First-principles data

When ordered In0.5Ga0.5S [R3m, no. 160] is calculated with r²SCAN, the magnetic moment per atom is 0.00 μ_B/atom.
When SrPb2 [P-3m1, no. 164] is calculated with optB86b-vdW, the magnetic moment per atom is 0.00 μ_B/atom.
When phenakite (Be2SiO4) is calculated with r²SCAN, the magnetic moment per atom is 0.00 μ_B/atom.
When Ba2Hf7O16 [R-3, no. 148] is calculated with r²SCAN, the magnetic moment per atom is 0.00 μ_B/atom.
We ran r2SCAN+rVV10 on MgAl2GeAs4 [I-4, no. 82] and found that its magnetic moment per atom is 0.00 μ_B/atom.
We ran r²SCAN on Mn5Ga2Al [I4/mmm] and found that its magnetic moment per atom is 0.00 μ_B/atom.
We ran r²SCAN on Ti2Nb3Co4CuSi5 [I-4m2] and found that its magnetic moment per atom is 0.00 μ_B/atom.
When Mg2Ti3O8 [P1, no. 1] is calculated with PBE0, the magnetic moment per atom is 0.00 μ_B/atom.
We ran r²SCAN on AgGa3 [Pm-3m, no. 221] and found that its magnetic moment per atom is 0.00 μ_B/atom.
When BAsO3 [Pa-3, no. 205] is calculated with r²SCAN, the magnetic moment per atom is 0.00 μ_B/atom.
When HgBr2 [Fd-3m, no. 227] is calculated with r2SCAN+rVV10, the magnetic moment per atom is 0.00 μ_B/atom.
We ran r2SCAN+rVV10 on ZnInGa3ON4 [R3m, no. 160] and found that its magnetic moment per atom is 0.00 μ_B/atom.
We ran r2SCAN+rVV10 on NaSiB3 [R-3m, no. 166] and found that its magnetic moment per atom is 0.00 μ_B/atom.
We ran r2SCANh on chalcopyrite ZnGeAs2 and found that its magnetic moment per atom is 0.00 μ_B/atom.
We ran r2SCANh on TiSnO3 [R3m, no. 160] and found that its magnetic moment per atom is 0.00 μ_B/atom.
We ran HSE06 on MgInAsSe [P3m1] and found that its magnetic moment per atom is 0.00 μ_B/atom.
We ran r²SCAN on Zr2Nb2In [P4/mmm] and found that its magnetic moment per atom is 0.00 μ_B/atom.
We ran HSE06 on LiSr2AlBi2H2 [P-4m2, no. 115] and found that its magnetic moment per atom is 0.00 μ_B/atom.
We ran rev-vdW-DF2 on PoCO3 [R3m, no. 160] and found that its magnetic moment per atom is 0.00 μ_B/atom.
We ran r2SCAN+rVV10 on Au3Ge5P6 [I-43m, no. 217] and found that its magnetic moment per atom is 0.00 μ_B/atom.
When CuI [P-3m1, no. 164] is calculated with HSE06+D3, the magnetic moment per atom is 0.00 μ_B/atom.
When Ta3Zn2Al10 [C2/m, no. 12] is calculated with r²SCAN, the magnetic moment per atom is 0.00 μ_B/atom.
When LuYInSbO7 [Imma, no. 74] is calculated with r²SCAN, the magnetic moment per atom is 0.00 μ_B/atom.
When ordered AlSb0.5As0.5 [I-42d, no. 122] is calculated with r2SCAN+rVV10, the magnetic moment per atom is 0.00 μ_B/atom.